| Compound | Space group | Method | Mean electronic dielectric constant ε∞ | Directionally averaged long-wavelength refractive index |
|---|---|---|---|---|
| BeCdZn2S4 | #8 | r2SCAN+D4 | 5.354 | 2.314 |